Calculated properties

With r²SCAN, we obtain for AuThSi [P-6m2] an interband part of Im ε(ω) at a photon energy of 0.5 eV of 6.6, an interband part of Im ε(ω) at a photon energy of 0.75 eV of 13, an interband part of Im ε(ω) at a photon energy of 1 eV of 22, an interband part of Im ε(ω) at a photon energy of 1.25 eV of 30, an interband part of Im ε(ω) at a photon energy of 1.5 eV of 16 and an interband part of Im ε(ω) at a photon energy of 2 eV of 15.
Calculations on SnCu6Pd12 [R-3] with r²SCAN yield a Vzz(Cu) of 0.75 ×10²¹ V/m², a ηQ(Cu) of 0.75, a size of the Cu NMR quadrupolar coupling CQ of 3.96 MHz, a highest NQR transition frequency for Cu of 2.16 MHz, a Vzz(Sn) of 0.60 ×10²¹ V/m² and a ηQ(Sn) of 0.00.
With r²SCAN, we obtain for Nb4V2Mo3 [P-3m1] a ρλ product along the least favorable axis of 9.35 ×10⁻¹⁶ Ω m² and a spin polarization of the current of 21 %.
Calculations on Nb12Bi3Sb [Pmmm] with r²SCAN yield an interband part of Im ε(ω) at a photon energy of 3 eV of 23 and an interband part of Im ε(ω) at a photon energy of 5 eV of 9.4.
Calculations on InW3Te3 [P63/m] with r²SCAN+rVV10 yield a visible light transmission (VLT) through a 10 nm film of 23 %, a width of the photon-energy range with hyperbolic dispersion of 0.23 eV and a mean imaginary part of the interband dielectric function from 800 to 2500 nm of 3.0.
Calculations on In2RhNiLa6 [P-1] with r²SCAN yield a Vzz(In) of -3.06 ×10²¹ V/m², a ηQ(In) of 0.38, a size of the In NMR quadrupolar coupling CQ of 57.1 MHz and a highest NQR transition frequency for In of 9.40 MHz.
With r²SCAN, we obtain for Li2BiCO7P [P2_1] a mean atomic volume of 12.4 A^3/atom.
With r²SCAN+rVV10, we obtain for La3PSe2 [C2/m] a volume-normalised absorption cross-section of a small spherical particle in water over 400–700 nm of 11 μm²/μm³ and a volume-normalised absorption cross-section of a small spherical particle in water over 700–1350 nm of 29 μm²/μm³.
With r²SCAN, we obtain for Cs3SmP2O8 [P-3m1] an electron density-of-states effective mass of 0.65 m_e, an effective density of states in the conduction band at 300 K of 1.3e+19 per cm³, an energy separation between the two lowest conduction bands of 0.43 eV, an effective mass of holes of 7.1 m_e, a valence band DOS mass of 14 m_e and an effective DOS Nv (T = 300 K) of 1.3e+21 per cm³.
Calculations on TiNiTe2 [Pmna] with r²SCAN+rVV10 yield a plasma energy of 1.83 eV, a root mean square (RMS) electron velocity on the Fermi surface of 3.72 ×10⁵ m/s, a ρλ of 57.2 ×10⁻¹⁶ Ω m², a lowest free-carrier plasma energy of 0.98 eV, a maximum plasma frequency of 2.45 eV and a figure of merit ρλ along the optimal transport axis of 33.3 ×10⁻¹⁶ Ω m².
With r²SCAN+rVV10, we obtain for Ta2CaTl2O7 [C2/m] a CBM effective mass of 0.48 m_e.
With r²SCAN+U, we obtain for BaCu(SeO4)2 [P-1] an electron occupation of the 5p subshell per barium atom of 6.0, a centroid of the occupied Ba 5p PDOS (E_VBM = 0) of -10.64 eV, an electron occupation of the 3d subshell per copper atom of 9.1, a centroid of the occupied Cu 3d PDOS (E_VBM = 0) of -3.07 eV, an electron occupation of the 4p subshell per selenium atom of 1.4 and a centroid of the occupied Se 4p PDOS (E_VBM = 0) of -5.62 eV.